DFT results

PBE0-D3(BJ)/SMD//B3LYP-D4 gives the F⁻-induced scission of the Zr–O bond of ZrF3-OSi(OH)3 (a model cluster for Zr silicate) in water (3 further explicit waters, etchant at 1 mol/L, a path on which the metal first binds the new group) (remark: this method missed its lab check; rough, as its top isn't a saddle; the metal has fewer neighbors than in many solids, so may react far more easily than its film; the metal may hold too few waters; ωB97M-V's barriers on metals are below measured ones; forms with a further bridge, which can be much lower, were left out) a largest free energy barrier at 25 °C measured from the reactants or any preceding minimum of 43.1 kJ mol⁻¹ and a log10 of the per-bond transition state theory rate in s⁻¹ at 25 °C in 1 M etchant of 5.2.

ωB97M-V/C-PCM//B3LYP-D4 predicts that the aqueous cleavage of the Si-O bond of Si(C(CH3)3)(CH3)2-OSiH3 (a cluster model of a silylated oxide or low-k film) by HF2⁻ (3 further explicit waters, etchant at 1 mol/L, an alternative to the lowest path found, associative path) (remark: this method missed its lab check) has a largest free energy barrier at 25 °C measured from the reactants or any preceding minimum of 107.3 kJ mol⁻¹.

ωB97M-V/SMD//B3LYP-D4 predicts that the aqueous cleavage of the Si-Si bond of SiH2-SiH2 in the ring SiH2(SiH2)4 (a cluster model of amorphous silicon) by water (3 further explicit waters, in pure water, direct path with no adduct) (remark: this method missed its lab check) has a largest free energy barrier at 25 °C measured from the reactants or any preceding minimum of 116.2 kJ mol⁻¹ and a log₁₀(k_TST/s⁻¹) per bond (pure H₂O, 25 °C) of -7.6.

LC-ωPBE-D3(BJ)/SMD//B3LYP-D4 predicts that aqueous cleavage of the Ge-O bond of Ge(OH)F2-OSiH3 (a cluster model of SiGe's oxide) by H2O2 with its O-O bond intact (3 further explicit waters, etchant at 1 mol/L, associative path) (remark: this method missed its lab check; another of the molecules may react from a side branch more easily) has a Gibbs free energy of activation ΔG‡ at 25 °C for the greatest climb from the reactants or any previously reached minimum (whether or not on the path) of 39.7 kJ mol⁻¹ and a log10 of the per-bond transition state theory rate in s⁻¹ at 25 °C in 1 M etchant of 5.8.